Calculated properties

formula & space group & functional & result \\
\hline
K4Np3S8 & R-3m & r²SCAN+rVV10 & average QTAIM atomic volume of K 21.5 Å^3; average QTAIM atomic volume of Np 19.7 Å^3; average QTAIM atomic volume of S 35.3 Å^3 \\
V$_3$Br$_7$Cl & No. 156 & r²SCAN+U+rVV10 & magnetization M 0.64 μB per atom \\